DFT results

formula	symmetry	case	theory	work function [eV]
Ir5Pt	Cmmm	(100) surface, 7.7 Å film	r2SCAN+SOC	5.6